Computed values

DFT (PBE) run on SnV₂C MAX phase finished: D_calc = 7.05 g/cm³, E_hull (compound itself excluded from the hull) = 21 meV per atom, atomisation energy per atom = 5.80 eV per atom, density of states at the Fermi level = 0.72 per eV per atom
DFT (PBE) run on Mo6Fe7 (space group R-3m) finished: formation energy per atom = -0.02 eV per atom